Simulation summary

With PET-OMat-S (machine-learned potential), we obtain for Fe2Cu4PtNi (#38) an atomic volume of 12.4 Å³ per atom.

Calculations on a neutral vacant Hg site (site 2 of 3) in Hg4TiGeSe8 (#5) (pure-element reservoirs, 28-atom supercell) with GGA-PBEsol yield an E_form of 1.51 eV.